Simulation summary

According to r²SCAN, BaFeTeO6 in P312 has a ΘD (elastic) of 401.2 K. According to GGA-PBEsol, NiRu2W in P4/mmm, no. 123 has a ΘD (elastic) of 482.8 K. At the r²SCAN level, Ti3B2O in C2/m, no. 12 shows a ΘD (elastic) of 760.3 K. According to GGA-PBEsol, chromium dinitride (CrN2) in P-6m2, no. 187 has a ΘD (elastic) of 1114 K.